Computed values

An oxygen-on-fluorine substitution (site 5 of 6) in AuAs2F12 [P-1] (sublattice concentration 1/24) was studied in r2SCAN+D4, where its density of states within about 0.4 eV of the Fermi energy equals 0.096 states/eV per atom.